1. Si dangling bond (backed by three N) with added Br near the interface of SiO2 on Si3N4, 2.0 Å into the amorphous Si3N4 from interface 1: HISS (remark: one site in one model; the site was built around H, so may be tight; a lower structure may be missing; not checked against measurements) ΔE_pass relative to Br2 molecules, E_F at mid-gap of a-Si3N4 (negative = exothermic) -2.61 eV, passivation reaction energy with HBr as source and 1/2 H2 as by-product, E_F at mid-gap of amorphous Si3N4 (negative if exothermic) -2.04 eV
2. Si dangling bond (backed by two Si and one O) with added Br near the interface of HfO2/SiO2 on Si(001), 0.6 Å into the Si from interface 1, the upper (001) face of Si against SiO2: HISS (remark: one site in one model; the site was built around H, so may be tight; a lower structure may be missing; not checked against measurements) ΔE_pass (molecular Br2 reference, E_F at Si midgap, negative if exothermic) -2.00 eV, energy of the passivation reaction consuming HBr and liberating 1/2 H2, for a Fermi level in the middle of the Si gap (negative values exothermic) -1.44 eV